First-principles data

With r2SCAN, we obtain for Sc2Pt3Si5 in Ibam a mean net atomic charge of Sc from Bader analysis of 1.64 e, a mean net atomic charge of Pt from Bader analysis of -2.25 e and a mean net atomic charge of Si from Bader analysis of 0.69 e.